Simulation summary

Within DD-PBE0 on HSE06 geometries, a C–C defect pair (C_O–C_O) in o-hafnium oxide (Pca2_1) (charge +1, spin 1/2, on the O site with 4 Hf at a mean 2.18 Å and the O site with 4 Hf at a mean 2.18 Å, about C1 symmetry, nucleus: O with 4 Hf at 2.11 to 2.33 Å, 3.48 Å from the atom with the most spin) (remark: the electron may be partly the host's own) is found to have an isotropic ¹⁷O hyperfine coupling a of -13.3 MHz, an axial ¹⁷O hyperfine coupling b (A∥ = a + 2b) of -3.60 MHz, a quadrupole coupling eQVzz/h of ¹⁷O of -1.29 MHz and a net spin on the atom (in its Voronoi cell) of 0.028 electrons.
Within HSE, a F–N defect pair (F_O–N_O) in sapphire (alumina) (charge -1, spin 1/2, about C1 symmetry, nucleus: O with 4 Al at 1.83 to 1.95 Å, 1.88 Å from the atom with the most spin) (remark: this charge is never the stable one) is found to have an isotropic ¹⁷O hyperfine coupling a of -99.7 MHz, an axial ¹⁷O hyperfine coupling b (A∥ = a + 2b) of -5.72 MHz, a quadrupole coupling eQVzz/h of ¹⁷O of 2.57 MHz, a field-gradient asymmetry η of 0.30, a net spin on the atom (in its Voronoi cell) of 0.055 electrons and a net s spin on the atom (in its PAW sphere) of 0.010 electrons.
Within r2SCAN on HSE06 geometries, a Mg–Y defect pair (Mg_Zr–Y_Zr) in monoclinic zirconia (P2_1/c) (charge 0, spin 1/2, about C1 symmetry, nucleus: O with 3 Zr at 2.07 to 2.14 Å, 2.6 Å from the atom with the most spin) (remark: in a test radical the isotropic part was over 25% off the all-electron value) is found to have an isotropic ¹⁷O hyperfine coupling a of -9.63 MHz and an axial ¹⁷O hyperfine coupling b (A∥ = a + 2b) of -8.71 MHz.